DFT results

* Co4PtNi4 in I4/mmm: EAM (force field) elastic constant C44 104.3 GPa, Poisson's ratio (Voigt–Reuss–Hill average) 0.337, longitudinal wave velocity of the polycrystalline aggregate 5.029 km/s, polycrystalline transverse sound velocity 2.497 km/s, Debye temperature ΘD from the average sound velocity 372.3 K
* WZ InAs: GFN1-xTB (tight binding) elastic constant C44 10.96 GPa, Poisson's ratio (Voigt–Reuss–Hill average) 0.382, longitudinal wave velocity of the polycrystalline aggregate 3.568 km/s, polycrystalline transverse sound velocity 1.558 km/s, Debye temperature ΘD from the average sound velocity 172.3 K [experiment: InAs (F-43m): Poisson's ratio = 0.3, longitudinal speed of sound = 4.2 km/s, transverse speed of sound = 2.35 km/s; InAs (cubic, F-43m): Debye temperature = 248 K (300 K)]
* BaPdAg2 in R-3m: PET-MAD-S 1.6 (machine-learned potential) elastic constant C44 9.42 GPa, Poisson's ratio (Voigt–Reuss–Hill average) 0.335, longitudinal wave velocity of the polycrystalline aggregate 3.175 km/s, polycrystalline transverse sound velocity 1.582 km/s, Debye temperature ΘD from the average sound velocity 179.1 K
* Ta3Mo2Fe in P4/mmm: PET-OMat-S (machine-learned potential) elastic constant C44 54.26 GPa, Poisson's ratio (Voigt–Reuss–Hill average) 0.354, longitudinal wave velocity of the polycrystalline aggregate 4.764 km/s, polycrystalline transverse sound velocity 2.266 km/s, Debye temperature ΘD from the average sound velocity 300.6 K
* ScPtNiGa in P-6m2: MACE-MPA-0 (machine-learned potential) elastic constant C44 50.64 GPa, Poisson's ratio (Voigt–Reuss–Hill average) 0.327, longitudinal wave velocity of the polycrystalline aggregate 4.561 km/s, polycrystalline transverse sound velocity 2.315 km/s, Debye temperature ΘD from the average sound velocity 305.6 K
* CoAg3Cu2 in P3m1: PET-OMat-S (machine-learned potential) elastic constant C44 28.53 GPa, Poisson's ratio (Voigt–Reuss–Hill average) 0.364, longitudinal wave velocity of the polycrystalline aggregate 4.080 km/s, polycrystalline transverse sound velocity 1.887 km/s, Debye temperature ΘD from the average sound velocity 257.7 K
* Ti5In4Ga in P4/mmm: SevenNet-0 (machine-learned potential) elastic constant C44 40.18 GPa, Poisson's ratio (Voigt–Reuss–Hill average) 0.408, longitudinal wave velocity of the polycrystalline aggregate 4.312 km/s, polycrystalline transverse sound velocity 1.702 km/s, Debye temperature ΘD from the average sound velocity 217.4 K
* FeGe2 in P4_2/mnm: PET-OMat-S (machine-learned potential) elastic constant C44 71.30 GPa, Poisson's ratio (Voigt–Reuss–Hill average) 0.282
* Y2PdAs2 in P6_3mc: PET-OMat-S (machine-learned potential) elastic constant C44 50.88 GPa, Poisson's ratio (Voigt–Reuss–Hill average) 0.297, longitudinal wave velocity of the polycrystalline aggregate 4.636 km/s, polycrystalline transverse sound velocity 2.490 km/s, Debye temperature ΘD from the average sound velocity 294.8 K
* BaAu6Ge in R-3m: MACE-MPA-0 (machine-learned potential) elastic constant C44 4.28 GPa, Poisson's ratio (Voigt–Reuss–Hill average) 0.426
* Fe4Co3 in I4/mmm: EAM (force field) elastic constant C44 127.6 GPa, Poisson's ratio (Voigt–Reuss–Hill average) 0.331, longitudinal wave velocity of the polycrystalline aggregate 5.789 km/s, polycrystalline transverse sound velocity 2.907 km/s, Debye temperature ΘD from the average sound velocity 431.1 K
* TiVNi2Si4 in I4/mmm: MACE-MPA-0 (machine-learned potential) elastic constant C44 74.06 GPa, Poisson's ratio (Voigt–Reuss–Hill average) 0.337, longitudinal wave velocity of the polycrystalline aggregate 6.843 km/s, polycrystalline transverse sound velocity 3.390 km/s, Debye temperature ΘD from the average sound velocity 492.7 K
* Nb2Mo3 in R-3m: MACE-MPA-0 (machine-learned potential) elastic constant C44 129.2 GPa, Poisson's ratio (Voigt–Reuss–Hill average) 0.351, longitudinal wave velocity of the polycrystalline aggregate 6.426 km/s, polycrystalline transverse sound velocity 3.080 km/s, Debye temperature ΘD from the average sound velocity 404.1 K [experiment: Nb0.4Mo0.6 (alloy, bcc, Im-3m): Debye temperature = 429.4 K (calorimetric)]
* Hf3In in P6_3/mmc: SevenNet-0 (machine-learned potential) elastic constant C44 8.20 GPa, Poisson's ratio (Voigt–Reuss–Hill average) 0.442, longitudinal wave velocity of the polycrystalline aggregate 3.237 km/s, polycrystalline transverse sound velocity 1.045 km/s, Debye temperature ΘD from the average sound velocity 126.4 K
* BaZnAl3 in I-4m2: MACE-MPA-0 (machine-learned potential) elastic constant C44 30.04 GPa, Poisson's ratio (Voigt–Reuss–Hill average) 0.266, longitudinal wave velocity of the polycrystalline aggregate 4.615 km/s, polycrystalline transverse sound velocity 2.604 km/s, Debye temperature ΘD from the average sound velocity 301.4 K
* KMgSbBr6 in P312: r²SCAN elastic constant C44 6.57 GPa, Poisson's ratio (Voigt–Reuss–Hill average) 0.313, longitudinal wave velocity of the polycrystalline aggregate 2.550 km/s, polycrystalline transverse sound velocity 1.330 km/s, Debye temperature ΘD from the average sound velocity 135.7 K
* W3Cr2 in P4/mmm: PET-OMat-S (machine-learned potential) elastic constant C44 107.7 GPa, Poisson's ratio (Voigt–Reuss–Hill average) 0.304, longitudinal wave velocity of the polycrystalline aggregate 5.358 km/s, polycrystalline transverse sound velocity 2.843 km/s, Debye temperature ΘD from the average sound velocity 389.1 K
* Fe4Co3Pd in I4_1/amd: EAM (force field) elastic constant C44 118.0 GPa, Poisson's ratio (Voigt–Reuss–Hill average) 0.343, longitudinal wave velocity of the polycrystalline aggregate 5.524 km/s, polycrystalline transverse sound velocity 2.700 km/s, Debye temperature ΘD from the average sound velocity 396.9 K
* Li4SSe in P4/mmm: PET-OMat-S+D3(BJ) (machine-learned potential) elastic constant C44 32.48 GPa, Poisson's ratio (Voigt–Reuss–Hill average) 0.208, longitudinal wave velocity of the polycrystalline aggregate 5.809 km/s, polycrystalline transverse sound velocity 3.525 km/s, Debye temperature ΘD from the average sound velocity 465.4 K
* Zr2TiNi in P4mm: EAM (force field) (remark: doubtful: it relaxed to a cell whose proportions differ from the given one's by over 8%) elastic constant C44 68.55 GPa, Poisson's ratio (Voigt–Reuss–Hill average) 0.344, longitudinal wave velocity of the polycrystalline aggregate 4.932 km/s, polycrystalline transverse sound velocity 2.406 km/s, Debye temperature ΘD from the average sound velocity 306.5 K
* HgZn4Te5 in I-4m2: Stillinger-Weber (force field) elastic constant C44 20.65 GPa, Poisson's ratio (Voigt–Reuss–Hill average) 0.333, longitudinal wave velocity of the polycrystalline aggregate 3.446 km/s, polycrystalline transverse sound velocity 1.722 km/s, Debye temperature ΘD from the average sound velocity 186.4 K
* Pd3AuSn6 in R-3m: PET-OMAD-S (machine-learned potential) elastic constant C44 27.45 GPa, Poisson's ratio (Voigt–Reuss–Hill average) 0.380, longitudinal wave velocity of the polycrystalline aggregate 3.582 km/s, polycrystalline transverse sound velocity 1.574 km/s, Debye temperature ΘD from the average sound velocity 189.6 K
* SrIr2Si2 in I4/mmm: PET-OMat-S (machine-learned potential) elastic constant C44 84.63 GPa, Poisson's ratio (Voigt–Reuss–Hill average) 0.193, longitudinal wave velocity of the polycrystalline aggregate 4.686 km/s, polycrystalline transverse sound velocity 2.889 km/s, Debye temperature ΘD from the average sound velocity 361.6 K
* Nb2Ru in I4/mmm: MACE-MPA-0 (machine-learned potential) elastic constant C44 57.18 GPa, Poisson's ratio (Voigt–Reuss–Hill average) 0.390, longitudinal wave velocity of the polycrystalline aggregate 5.593 km/s, polycrystalline transverse sound velocity 2.377 km/s, Debye temperature ΘD from the average sound velocity 313.6 K
* Sc2BiS in R-3m: MACE-MPA-0 (machine-learned potential) elastic constant C44 55.43 GPa, Poisson's ratio (Voigt–Reuss–Hill average) 0.293, longitudinal wave velocity of the polycrystalline aggregate 4.461 km/s, polycrystalline transverse sound velocity 2.415 km/s, Debye temperature ΘD from the average sound velocity 286.7 K
* CdZnSi2As4 in I-4: r²SCAN elastic constant C44 54.61 GPa, Poisson's ratio (Voigt–Reuss–Hill average) 0.262, longitudinal wave velocity of the polycrystalline aggregate 5.112 km/s, polycrystalline transverse sound velocity 2.902 km/s, Debye temperature ΘD from the average sound velocity 339.3 K
* LaPdAgSn2 in P4/nmm: MACE-MPA-0 (machine-learned potential) elastic constant C44 29.17 GPa, Poisson's ratio (Voigt–Reuss–Hill average) 0.359, longitudinal wave velocity of the polycrystalline aggregate 3.674 km/s, polycrystalline transverse sound velocity 1.723 km/s, Debye temperature ΘD from the average sound velocity 200.1 K
* Ga3AlP3Sb in R3m: MACE-MPA-0 (machine-learned potential) elastic constant C44 32.01 GPa, Poisson's ratio (Voigt–Reuss–Hill average) 0.294, estimated Vickers hardness (empirical correlation) 5.184 GPa, longitudinal wave velocity of the polycrystalline aggregate 5.351 km/s, polycrystalline transverse sound velocity 2.889 km/s, Debye temperature ΘD from the average sound velocity 338.8 K
* In3AlAs2Sb2 in P3m1: PET-MAD-S 1.6 (machine-learned potential) elastic constant C44 21.00 GPa, Poisson's ratio (Voigt–Reuss–Hill average) 0.295, estimated Vickers hardness (empirical correlation) 3.676 GPa, longitudinal wave velocity of the polycrystalline aggregate 3.984 km/s, polycrystalline transverse sound velocity 2.147 km/s, Debye temperature ΘD from the average sound velocity 229.5 K
* CoNi3Cu2 in P3m1: EAM (force field) elastic constant C44 61.88 GPa, Poisson's ratio (Voigt–Reuss–Hill average) 0.293, longitudinal wave velocity of the polycrystalline aggregate 5.266 km/s, polycrystalline transverse sound velocity 2.849 km/s, Debye temperature ΘD from the average sound velocity 422.6 K
* Ca6Cu2Au in P-31m: PET-MAD-S 1.6 (machine-learned potential) elastic constant C44 15.22 GPa, largest normal-mode wavenumber at the simulation cell's Brillouin-zone center 189.3 cm^-1, Poisson's ratio (Voigt–Reuss–Hill average) 0.337, longitudinal wave velocity of the polycrystalline aggregate 3.836 km/s, polycrystalline transverse sound velocity 1.904 km/s, Debye temperature ΘD from the average sound velocity 198.3 K
* SrMg2Rh2 in I4/mmm: SevenNet-0 (machine-learned potential) elastic constant C44 18.54 GPa, Poisson's ratio (Voigt–Reuss–Hill average) 0.393